Ba3ScTe5 (P63/mcm) | r²SCAN+rVV10, for the best-conducting or the mean polarisation | threshold energy for interband transitions to give ε″ = 1 (most conductive or averaged polarisation) 0.38 eV | lowest plasmon energy ħω_p (highest-conductivity or averaged polarization) 1.62 eV